Task: estimate the r²SCAN+rVV10 result for Si$_{0.59}$Al$_{0.3}$Zr$_{0.11}$O$_{1.85}$ glass (remark: a learned potential made the glass; the cells have voids).
Answer: density 2.75 g/cc

Q: What does r²SCAN+rVV10 give for Zr$_{0.58}$Ta$_{0.3}$Nb$_{0.12}$O$_{2.21}$ glass (remark: a learned potential made the glass)?
A: The density is 6.21 g/cc.

Task: estimate the r²SCAN+rVV10 result for amorphous Ga17Se83 (remark: a learned potential made the glass).
Answer: density 4.444 g/cc, tensile modulus 17.995 GPa, CN_avg 2.479, average bond distance 2.397 angstrom and formation energy E$_{f}$ -0.187 eV atom⁻¹

Task: estimate the r²SCAN+rVV10 result for amorphous Al85Hf15 oxide (remark: a learned potential made the glass).
Answer: density 4.466 g/cc, tensile modulus 160.633 GPa, average cation coordination 4.938, average bond distance 1.873 angstrom and formation energy E$_{f}$ -3.305 eV atom⁻¹

Task: estimate the a learned potential result for Si$_{0.44}$Ta$_{0.29}$Mg$_{0.27}$O$_{1.88}$ glass.
Answer: density 4.169 g/cc, number density 71.213 atoms/nm³ and mean coordination of the cations 4.649

Task: estimate the r²SCAN+rVV10 result for La$_{0.71}$Si$_{0.29}$O$_{1.65}$ glass (remark: a learned potential made the glass).
Answer: density 5.448 g/cc, tensile modulus 78.961 GPa, average cation coordination 6.154, average bond distance 2.339 angstrom and formation energy E$_{f}$ -3.567 eV atom⁻¹

Q: What does a learned potential give for Si$_{0.86}$Sr$_{0.09}$Al$_{0.05}$O$_{1.89}$ glass?
A: The density is 2.427 g/cc, the number density is 66.373 atoms/nm³ and the mean coordination of the cations is 4.228.

Q: What does r²SCAN+rVV10 give for Ti$_{0.62}$Bi$_{0.38}$O$_{1.81}$ glass (remark: a learned potential made the glass)?
A: The density is 6.13 g/cc.